Simulation summary

| formula | system | theory | remark | result |
|---|---|---|---|---|
| otherwise H-covered AlN(0001) surface | reaction SiH2Cl2(g) + NH2* → NH(SiH2Cl)* + HCl(g) (exchange with a surface group; the molecule's Si atom gives one of its own H atoms to the leaving group, and takes the surface's) at a surface Al atom, H on three top atoms in four, a neighbouring Al bears H, 1.00 nm² cell | r2SCAN+rVV10 | the surface rearranged as it relaxed | length of the new silicon–nitrogen bond in the reaction product 1.67 Å; length of the new silicon–hydrogen bond in the reaction product 1.47 Å |
| unpassivated clean GaN(10$\bar{1}$0) surface | reaction SiH4(g) → SiH3* + H* (dissociative adsorption; SiH3 goes to the N atom and H to the Ga atom) at two top atoms that face each other across a trough (bare Ga and bare N), periodic surface cell, 1.32 nm² | r2SCAN+rVV10 | - | r(Si-N), bond formed, in the product geometry 1.74 Å; r(H-Ga), bond formed, in the product geometry 1.59 Å |